WC predicts that Cd2SnGeP2Bi2 (space group C2) has a calculated bandgap energy of 0.00 eV.
PBEsol gives ordered Mg₀.₅Zn₀.₅Pb₂SnSe₂S₂ (space group Pm, no. 6) (at 8 GPa) a cell parameter a of 6.929 angstrom, a lattice parameter b of 3.897 angstrom, a cell parameter along the c axis of 13.13 angstrom, a mass density of 7.641 g/cm3, a mean nearest-neighbour (NN) spacing of 2.664 angstrom and a min. Se–1NN distance of 2.664 angstrom.
r2SCAN predicts that SnNiIrZr (space group R3m, no. 160) (-1.2% uniaxial strain along [11-20]) has a N(E) within ~0.2 eV of EF of 0.633 states/eV per atom, an average electron speed at the Fermi level of 3.819 10⁵ m/s, a strain energy Es of -3.615 meV per atom and a uniaxial stress (tension positive) of 0.085 GPa.
PET-OMat-S (machine-learned potential) gives Ga₂ZnRh₂La₃ (space group Imm2, no. 44) an incompressibility of 53 GPa.
HSE06 predicts that ordered PbHg₂S₀.₅Se₂.₅ (space group P3m1, no. 156) has an average electron effective mass of 0.11 m_e.
r2SCAN gives ordered La₄ScSbSe₀.₅S₁.₅ (space group C2/m, no. 12) an E_form of -1.30 eV per atom.
r2SCAN gives Ag₃AuZn (space group P1, no. 1) a calculated bandgap energy of 0.00 eV.
PBEsol predicts that CoTlF₆ (space group R-3, no. 148) (remark: doubtful: the average over energy may be far from the value at the Fermi level itself, and can even change the other way) has a N(E) within ~0.2 eV of EF of 0.705 states/eV per atom.
DD-r²SCANH predicts that O1-NiO₂ (space group P-3m1, no. 164) (+3% uniaxial strain along [0001]) has a calculated bandgap energy of 2.51 eV.
GW (G0W0@PBE) predicts that delafossite YCuO2 (space group R-3m) (+2.4% biaxial strain in the (10-10) plane, other dimensions held) has a calculated minimum direct band gap of 3.900 eV.
GAM gives C₁₂H₈O₂S (space group C2/c, no. 15) (at 0.5 GPa) an average electron effective mass of 3.75 m_e.
r2SCAN predicts that HfAl4C5 (space group R-3m) (on the lattice of HfTi4C5) has a N(E) within ~0.2 eV of EF of 0.482 states/eV per atom.
HSE06 gives Cu₂MgSiS₄ (space group Pmn2₁, no. 31) (+1% biaxial strain in the (001) plane, other dimensions held) a mean nearest-neighbour (NN) spacing of 2.227 angstrom, a min. Mg–1NN distance of 2.444 angstrom and a longest Mg bond length in the first coordination shell of 2.496 angstrom.
LDA gives Al₂MnTa (space group P4/mmm, no. 123) (on the lattice of VMnAl2) a magnetic moment of 0.44 μB per atom.
r2SCAN gives ilmenite-type SnCaO₃ (+1.5% shear strain between [0001] and [1-100]) (remark: doubtful) a harmonic mean of the directional hole effective masses of 2.225 m_e.
r²SCAN+D3(BJ) gives C₂₂H₁₀Cl₄N₂ (space group P-1, no. 2) (at 4 GPa) a cell parameter a of 6.635 angstrom, a lattice parameter b of 8.152 angstrom, a cell parameter along the c axis of 8.332 angstrom, a mass density of 1.915 g/cm3, a mean nearest-neighbour (NN) spacing of 1.234 angstrom and a min. H–1NN distance of 1.079 angstrom.